r2SCAN-L gives Sc$_3$S$_4$ (Cmmm) a calculated E$_{gap}$ of 0.00 eV. DFT-HSE06 gives ScInSe$_2$O$_8$ (P$\bar{3}$m1) a calculated E$_{gap}$ of 3.99 eV.